Simulation summary

Crystal	Space group	Method	Mean In-site bond distance (CN = 4) [angstrom]
InO₃Sc	Cc	DFT (PBEsol)	2.160
ordered InP₀.₃₇₅As₀.₆₂₅	P2	r2SCAN meta-GGA	2.612
ordered In₀.₇₅Al₀.₂₅N	Cm	DFT (PBEsol)	2.141
BIn₂N₄Sc	Pm	DFT (PBE)	2.145